{"compound": "Pb2Cu2Cl7", "space_group": "C2/m", "method": "r2SCAN+U+rVV10", "calculated smallest direct band-gap energy Eg,dir [eV]": 0.75, "calculated band gap including spin-orbit coupling [eV]": 0.73}
{"compound": "HgAsP", "space_group": "P1, #1", "method": "r2SCAN", "calculated smallest direct band-gap energy Eg,dir [eV]": 0.48, "calculated band gap including spin-orbit coupling [eV]": 0.26}
{"compound": "K3H2Br", "space_group": "P-3m1, #164", "method": "r2SCAN+rVV10", "calculated smallest direct band-gap energy Eg,dir [eV]": 4.19}
{"compound": "ZnBa2Si2O7", "space_group": "C2/c, #15", "method": "HSE06", "calculated smallest direct band-gap energy Eg,dir [eV]": 6.06, "calculated band gap including spin-orbit coupling [eV]": 5.92}
{"compound": "ZnAg2K3F9", "space_group": "C2/m, #12", "method": "HSE06", "calculated smallest direct band-gap energy Eg,dir [eV]": 0.19}
{"compound": "TlCaSCl", "space_group": "R3m", "method": "HSE06", "calculated smallest direct band-gap energy Eg,dir [eV]": 3.85, "calculated band gap including spin-orbit coupling [eV]": 3.14, "calculated minimum vertical band gap in the presence of SOC [eV]": 3.73}
{"compound": "IrPt2O6", "space_group": "C2/m, #12", "method": "HSE06", "calculated smallest direct band-gap energy Eg,dir [eV]": 1.77}
{"compound": "GaHg2CuTe4", "space_group": "I-42m, #121", "method": "HSE06", "calculated smallest direct band-gap energy Eg,dir [eV]": 0.59, "calculated band gap including spin-orbit coupling [eV]": 0.31, "calculated minimum vertical band gap in the presence of SOC [eV]": 0.31}
{"compound": "caledonite (Pb5Cu2(CO3)(SO4)3(OH)6)", "method": "r2SCAN+rVV10", "calculated smallest direct band-gap energy Eg,dir [eV]": 2.01, "calculated band gap including spin-orbit coupling [eV]": 1.84}
{"compound": "SnAg2Te3", "space_group": "Fdd2, #43", "method": "HSE06", "calculated smallest direct band-gap energy Eg,dir [eV]": 0.30, "calculated band gap including spin-orbit coupling [eV]": 0.12, "calculated minimum vertical band gap in the presence of SOC [eV]": 0.12, "lab value": "SnAg2Te3 (phase not stated): band gap 0.08 eV (thermal gap, transport)"}
{"compound": "C6H10N2Na2O10S2Zn", "space_group": "P21/c, #14", "method": "HSE06", "calculated smallest direct band-gap energy Eg,dir [eV]": 6.16, "calculated band gap including spin-orbit coupling [eV]": 6.16}
{"compound": "BaCe4S8", "space_group": "C2/m", "method": "HSE06", "calculated smallest direct band-gap energy Eg,dir [eV]": 1.03}